Calculated properties

Task: estimate the RPBE//rev-vdW-DF2 result for the reaction cyclo[C(CH2CH3)CH2CH2CHCH]* → EtCpH* + H* on Ni/Si-terminated NiSi(010) (axes b < a < c) (EtCpH: 1-ethylcyclopentadiene).
Answer: Ea from the adsorbed reactant 0.70 eV

Task: estimate the PBE0-D3(BJ)//ωB97X-D3(BJ) result for the gas-phase dissociative ionization e⁻ + PMe3 → PMe2 + CH3⁺ + 2 e⁻ (remark: not checked against measurements).
Answer: 0 K thermochemical threshold energy 13.01 eV

Task: estimate the ωB97M-V//ωB97X-D3(BJ) result for the gas-phase dissociation CH2Br2⁺ (rearranged) → CHBr2⁺ + H (remark: not checked against measurements).
Answer: energy of dissociation at 0 K 2.11 eV

Q: What does LAK on r2SCAN geometries give for an O atom (bonded to 1 In and 2 Ga at 1.88 to 2.13 Å) in amorphous InGaZnO4 with a low mass density of 4.75 g cm⁻³ (defect-free, quenched sample 6) (remark: such values missed their lab check; a learned potential made the glass)?
A: The electric quadrupole coupling constant C_Q of the O-17 nucleus is 3.96 MHz.

Q: What does r2SCAN+rVV10//rev-vdW-DF2 give for the reaction CHNH* → CH* + NH* on Si-terminated C49-TiSi2(021) (axes a < c < b) (remark: not checked against measurements)?
A: The surface reaction energy ΔE, each adsorbate in its own cell is -1.36 eV.

Task: estimate the ωB97M-V//ωB97X-D3(BJ) result for gaseous Ir(C2H4) (name: (ethylene)iridium).
Answer: Ir 5d contribution to the orbital from which the electron is removed in vertical ionisation 60 %, Ir 6s contribution to the orbital from which the electron is removed in vertical ionisation 33 %, C 2p contribution to the orbital from which the electron is removed in vertical ionisation 6 % and RMS radius of the vertically ionized orbital 1.4 Å

Q: What does r2SCAN+rVV10 give for layered hexagonal AlN co-doped with 8.33 cat% Zn and 8.33 cat% Si, held flat (clamped to the wurtzite phase's (0001) plane at -3% biaxial strain, one quasi-random Al40Zn4Si4N48 cell) (remark: not checked against measurements)?
A: The a lattice parameter is 3.008 Å and the cell parameter c is 4.830 Å.

Q: What does HSE06-D3(BJ)//r2SCAN+rVV10 with a ωB97M-V cluster correction give for the etch step (*N)2SiF2 + MeOH(g) → (*N)SiF2(OCH3) + *NH (MeOH breaking the Si-N back bond; once the site has reacted with 1 HF; the site also has a dative bond to *NH2) on NH2/NH-terminated β-Si3N4(0001) (6.0 NH2/nm², 6.0 NH/nm²) (1.50 nm² cell) (remark: not checked against measurements)?
A: The ΔE_ads prior to reaction (< 0 when bound) is -0.55 eV.

Q: What does rev-vdW-DF2 give for one Pb atom on free-standing monolayer 1H-NbS2 with one S vacancy in the upper face (remark: the same calculation in r2SCAN+rVV10 missed its lab check)?
A: The binding energy at the global-minimum site with respect to the free atom, positive if bound is 3.65 eV, the energy at the penetration transition state, referenced to the free atom is 1.54 eV, the most favorable site energy measured from bulk lead is -0.50 eV, the saddle-point energy for Pb permeation through the sheet, relative to bulk Pb is 4.69 eV, the energy at the most stable site relative to an adatom on the pristine sheet is 0.49 eV and the energy relative to an adatom on the pristine sheet at the transition state for passing through is 5.68 eV.

Q: What does r2SCAN meta-GGA give for a vacancy of P in zinc-blende InP in F-43m (net spin 1 μB at charge +2 and 0 μB at charge +1) (remark: one charge is never the lowest (negative U); one vibration describes it poorly; one charge would lose its carrier to a band; from an extrapolated curve; such barriers missed their lab check, and real ones can be far lower)?
A: The Eb (Marcus), electron capture, q = +2 is 0.20 eV and the Marcus barrier for hole capture in charge state +1 is 0.26 eV.

Task: estimate the r2SCAN meta-GGA result for the (V_{Si}–F_{O}) defect complex in alpha-quartz silica (charge -1, atom: F with 1 Si at 1.58 Å, part of the defect).
Answer: ground-state Bader charge of F -0.84 e

Q: What does DFT (PBEsol) give for antipolar orthorhombic (Pbca) Hf0.5Zr0.5O2 with Al on 6.25% of the cation sites, Y on 6.25% of the cation sites and compensating vacancies on 3.12% of the O sites (stress-free, one quasi-random Hf14Zr14Al2Y2O62 cell) (remark: not checked against measurements)?
A: The shortest pseudocubic lattice parameter is 5.031 Å, the intermediate pseudocubic lattice parameter is 5.061 Å and the length of the longest pseudocubic cell edge is 5.196 Å.

Q: What does r2SCAN+rVV10//rev-vdW-DF2 give for the reaction Co(CO)3(NO)(g) → Co(s) + 3 CO(g) + NO(g) (remark: this method missed its lab check, putting depositions too far uphill)?
A: The reaction energy (electronic) is 3.62 eV, the free energy change of the reaction at 200 °C, 1 bar of each gas is 1.41 eV, the free energy change of the reaction at 300 °C, 1 bar of each gas is 1.00 eV and the free energy change of the reaction at 400 °C, 1 bar of each gas is 0.59 eV.

Q: What does r2SCAN meta-GGA give for an added N atom (bonded to 1 N at 1.37 Å, 2 Ti at 1.97 to 1.98 Å and 1 Zr at 2.31 Å; 0.7 Å outside the electrode's outer plane) at interstitial N (0.7 Å outside the electrode's outer plane) in a stack of TiN(001)/monoclinic ZrO2(010)/TiN(001) capacitor with excess oxygen (5.5 atoms/nm²) (remark: one small model of the interface; includes a wider rearrangement of the stack)?
A: The ground-state Bader charge of N is -0.97 e.

Q: What does B2GP-PLYP-D3(BJ)//ωB97X-D3(BJ) give for the gas-phase ion-pair formation e⁻ + Ru(acac)2(CO)2 → Ru(acac)(CO)2⁺ + acac⁻ + e⁻ (acac: acetylacetonato) (remark: not checked against measurements)?
A: The 0 K thermochemical threshold energy is 8.14 eV.

Q: What does harmonic transition-state theory on optB88-vdW//rev-vdW-DF2 give for H2O* → OH* + H* on Ru(0001) precovered with 11.8 O/nm² (1.02 nm² cell) (remark: the same calculation in rev-vdW-DF2 missed its lab check on clean surfaces' barriers; the layer rearranges into a higher form than its reference, and a lower one may exist)?
A: The log10(kf/s⁻¹) at 200 °C is -0.5, the log10(kf/s⁻¹) at 300 °C is 1.8 and the log10(kf/s⁻¹) at 400 °C is 3.5.